According to r²SCAN, Ta3TiC2As2 in P3m1 has a formation energy of -0.79 eV/atom. According to r²SCAN, Y3P2 in Pnma has a mean atomic volume of 23.5 Å3/atom. According to r²SCAN, ZnCuYCa in P4mm has a mean atomic volume of 22.5 Å3/atom. According to r²SCAN, Cu7Mg2Ca3 in R-3m has a Cu 3d orbital occupancy per atom of 9.8 and a DOS-weighted average of E − EF over occupied Cu 3d states of -3.02 eV. According to r²SCAN+rVV10, C12H16ClN in P21 has a formation energy of -0.07 eV/atom. According to r²SCAN+U, clinopyroxene CoSrGe2O6 has a TN of 11 K, a mean-field transition temperature TMF of 15 K, a TCW of -11 K, a magnon bandwidth of 3.1 meV, a maximum magnon velocity of 1.7 km/s and a minimum spin-wave velocity of 0.61 km/s. At the r²SCAN level, Ti4GeC2P in P-6m2 shows a mean atomic volume of 13.0 Å3/atom. According to r²SCAN, ordered ScSe0.8S0.2 in Immm has a L* (CIELAB colour) of 75, a color coordinate a* of 0.00, a CIELAB b* (+ yellow, − blue) of 66 and a metric chroma C*ab of 66.